Calculated properties

[vdW-DF3-opt1] lithium thallium chloride LiTlCl4 (C2/m): calculated band-gap energy = 1.82 eV
[WC] intermetallic Hf6MnInBi (P-6): calculated band-gap energy = 0.00 eV
[PBEsol+D3(BJ)] K2Ga2O2TeS (Pmm2), 1 + 1 superlattice: calculated band-gap energy = 0.00 eV
[LAK] orthorhombic Ni3Ta: calculated band-gap energy = 0.00 eV
[HSE06] ordered Ta0.5Nb0.5N (Pmma), 1:1 superlattice: calculated band-gap energy = 0.00 eV
[HSE06] yttrium germanide YGe3 (Cmcm): calculated band-gap energy = 0.00 eV
[HSE06+D3] ordered GaTe0.25Se0.25S0.5 (P3m1), 2:2 superlattice: calculated band-gap energy = 1.12 eV
[GW (G0W0@HSE06)] Cd2BeSSe2 (Imm2): calculated band-gap energy = 2.39 eV